Simulation summary

MgGa5O8 in F-43m was studied in MACE-MPA-0 (machine-learned potential), where its shear modulus (Hill average) equals 66.52 GPa, its Young's modulus (Hill average) equals 172.5 GPa, its elastic constant C11 equals 196.1 GPa, its elastic constant C12 equals 113.6 GPa, its elastic constant C44 equals 91.64 GPa and its Poisson's ratio (Hill average) equals 0.296.